O/CoSi2(111) (Si-Co-Si trilayer termination) at 3.6 O nm⁻², from the clean surface, reaction H2O(g) → O(surface) + H2(g), periodic surface cell, 1.10 nm² in area; r²SCAN+rVV10 (remark: not checked against measurements; a rebuilt layer, which a real surface needn't reach); mean reaction energy (from zero up to this coverage): -1.20 eV
reaction of TaCl5 with CH3CH2OH to form Ta(CH3CH2O)Cl4 and HCl in the gas phase; r²SCAN-D4//ωB97X-D3(BJ) (remark: the same calculation in ωB97M-V missed its lab check on transition metals' reaction enthalpies); reaction enthalpy at 298 K: -37.0 kJ/mol
wurtzite GaN (space group P63mc), Li on Ga's site next to Sc on Ga's site, net spin 2 μB at charge 0 and 1 μB at charge -1; r²SCAN + one-dimensional multiphonon theory with HSE06 coupling (remark: the spin is unsure; from an extrapolated curve; near or past the s-wave limit, so it only shows fast capture; such values missed their lab check badly, and real capture can be far faster); direct multiphonon capture cross-section at 300 K (hole capture at charge -1): 1.8e-13 cm²
(001)-oriented monoclinic HfO2 after surface hydroxylation (7.6 × 10¹⁴ OH/cm² in bridging sites), C atom (bonded to H and 2 C) of intact adsorbed acetylacetone (enol), adsorbed at an areal density of 0.95/nm²; PBEsol ΔSCF on r²SCAN+rVV10 geometries (remark: its lab check passed, but had no case like this; at best metastable, as a reacted form is lower); core-level C 1s binding energy (from the vacuum level of the adsorbate-free surface, calibrated to one measured line): 289.83 eV
amorphous InGaZnO4, In atom (with a share of the trapped electrons; neighbours O at 2.04, 2.20, 2.23 and 2.37 Å; nearest metal Zn at 2.94 Å; 2.05 Å from the defect) at an O vacancy holding one H (charge -1; as H on metal; the missing O was bonded to 3 In and 1 Zn; nearest metals In at 1.7 Å, Zn at 1.7 Å, In at 2.1 Å, In at 2.5 Å and Ga at 3.6 Å); LAK on r²SCAN geometries (remark: such values missed their lab check, which had only other elements; a learned potential made the glass; it may ionize in a larger cell; metals trap two of the electrons, and in HSE06 such forms are almost never as stable as charge +1); quadrupole coupling C_Q of ¹¹⁵In: -292 MHz; field-gradient asymmetry η: 0.27
the gas-phase protolysis WCl6 + CH3CH2OH → W(CH3CH2O)Cl5 + HCl; ωB97X-D3(BJ) (ωB97X-V for some structures); activation entropy at 298 K and 1 bar (from separated reactants, singlet path): -157.0 J/(mol K); zero-point contribution to the activation enthalpy (from separated reactants, singlet path): -8.8 kJ/mol
tantalum (Ta) (space group Im-3m), vacancy-trapped sulfur, equilibrium vacancies, 1 bar H2S + 1 bar H2, compound formation excluded; RPBE on rescaled r²SCAN geometries (remark: not checked against measurements); log10 of the solubility in S atoms per host atom (100 °C): -9.5; log10 of the solubility in S atoms per host atom (400 °C): -5.9; log10 of the solubility in S atoms per host atom (800 °C): -4.1
rutile GeO2 (space group P42/mnm), Cd on Ge's site, net spin 2 μB at charge 0 and 1 μB at charge -1; HSE06 + one-dimensional multiphonon theory (remark: from an extrapolated curve; other routes probably dominate; such values missed their lab check badly, and real capture can be far faster); direct multiphonon capture cross-section at 300 K (hole capture at charge -1): 1.5e-21 cm²; direct multiphonon capture cross-section at 150 K (hole capture at charge -1): 3.2e-21 cm²; direct multiphonon capture cross-section at 450 K (hole capture at charge -1): 9.6e-22 cm²; direct multiphonon capture coefficient at 300 K (hole capture at charge -1): 1.6e-14 cm³/s; activation energy of the capture cross-section near 300 K (hole capture at charge -1): -0.03 eV
a-In–Ga–Zn–O with cation ratio In:Ga:Zn = 5:1:6, O atom (bonded to 3 In; 3.65 Å from the defect) at interstitial H (charge +1; as a hydroxyl; nearest metals In at 2.6 Å, Zn at 2.7 Å, In at 2.8 Å, In at 2.8 Å and Ga at 2.9 Å); HSE06 on r²SCAN geometries (remark: such values missed their lab check; a learned potential made the glass); quadrupole coupling C_Q of ¹⁷O: 5.36 MHz
a free-standing (110) film of 6 cation layers cut from rutile (P42/mnm) TiO2, 2×1 cell, bare, doped with 2 Y for Ti and 1 O vacancy per 38 Å² cell, dopants in the outermost cation layer; LDA on r²SCAN+rVV10 geometries (remark: the same calculation in r2SCAN+rVV10 missed its lab check; includes a lasting rearrangement of the host); segregation energy from the film's middle (negative if favorable): -0.490 eV per Y
cleavage of the Ge–Ge bond in the Ge cluster model Ge(GeH3)2(OH)-GeH3 by aqueous NH2O⁻, associative pathway, 3 additional explicit waters, etchant concentration 1 mol/L; r²SCAN-D4/SMD//B3LYP-D4 (remark: this method missed its lab check); Gibbs energy of the reactant complex relative to the separated reactants (25 °C): -2.2 kJ/mol; Gibbs energy of the first transition state relative to the separated reactants (Ge-O forms and H transfer, 25 °C): 20.9 kJ/mol; Gibbs energy of the first intermediate relative to the separated reactants (adduct, 25 °C): 13.1 kJ/mol; Gibbs energy of the second intermediate relative to the separated reactants (with the bond broken and a new group on the center, 25 °C): 53.2 kJ/mol; Gibbs energy of the third transition state relative to the separated reactants (H transfer, 25 °C): 65.5 kJ/mol; Gibbs energy of the product complex relative to the separated reactants (25 °C): 9.6 kJ/mol
Ni substituting for Al at the coincidence interface of RuAl(110) with O-terminated α-quartz SiO2(0001), substituting for Al 0.5 Å from the interface plane, one solute atom per 1.26 nm², matched at 10:6 surface cells, rotated by 0°, SiO2 strained by 1.1% and -1%; DFT-r2SCAN (remark: not checked against measurements; an idealized interface, with no sites tried inside the SiO2; the partner has distorted; the host has moments that may be an artifact; the interface was relaxed in a higher electronic state); segregation energy from a substitutional site in bulk RuAl (negative if bound): 0.07 eV
reaction N2H4* → 2 NH2* on Ir(111) precovered with 1.9 hfac per nm², 1.61 nm² cell, hfac: hexafluoroacetylacetonate; harmonic transition-state theory on r²SCAN+rVV10//rev-vdW-DF2 (remark: the same calculation in rev-vdW-DF2 missed its lab check on clean surfaces' barriers; the barrier may be too low, as DFT didn't follow the whole path); log10 of the forward rate constant in s⁻¹ (200 °C): 7.2; log10 of the forward rate constant in s⁻¹ (300 °C): 8.3; log10 of the forward rate constant in s⁻¹ (400 °C): 9.1
Si3N4/GaN structure with polar interfaces, Si atom (bonded to 4 N at 1.70 to 1.87 Å; 3.1 Å from the defect's centre; 2.3 Å into the amorphous Si3N4 from the interface at the Ga face (0001) of GaN) at an N dangling bond (backed by two Si) (charge +1; 3.6 Å into the amorphous Si3N4 from the interface at the Ga face (0001) of GaN) in a stack; r²SCAN ΔSCF on HSE06 geometries (remark: atoms' shifts narrowly missed their lab check; one small model of the interface; the frozen core made Si's shifts 12% too large in test molecules); core-level Si 2p binding-energy shift (relative to the mean line inside the amorphous Si3N4 without the defect): 0.54 eV
a-InZnO (In:Zn = 1:2), Zn atom (bonded to 4 O; 3.42 Å from the defect) at interstitial H (charge -1; as H on metal; nearest metals Zn at 1.6 Å, Zn at 1.9 Å, In at 2.2 Å, Zn at 3.0 Å and In at 3.4 Å); HSE06 on r²SCAN geometries (remark: such values missed their lab check; a learned potential made the glass; usually not the lowest form at this charge); quadrupole coupling C_Q of ⁶⁷Zn: 18.2 MHz
reaction Ru(C2H5)Cp(CO)* → Ru(C2H5)(CO)* + (Cp)* on Ru(10-11); harmonic transition-state theory on RPBE//rev-vdW-DF2 (remark: a bond is so stretched that an adsorbate may be little more than its pieces; only an estimate, as no saddle converged); log10 of the forward rate constant in s⁻¹ (200 °C): 11.1; log10 of the forward rate constant in s⁻¹ (300 °C): 11.3; log10 of the forward rate constant in s⁻¹ (400 °C): 11.5